Simulation summary

OH-terminated amorphous SiO<sub>2</sub> (4.1 OH nm⁻²), H2 adsorbed on a full inhibitor layer of ethanol (bound by EtOH + OH* → C2H5O* + H2O; 3.4 per nm²), cell footprint 1.45 nm², gas pressure set to 10 Pa
functional: transition-state theory on optB88-vdW//r²SCAN+rVV10
remark: r2SCAN+rVV10 missed its lab check on layers' densities and losses; one patch of a glass that a learned potential made; the slab has a lower form
log10(equilibrium coverage) of the molecularly adsorbed species at 250 °C, as a fraction of sites and with reactions neglected: -6.3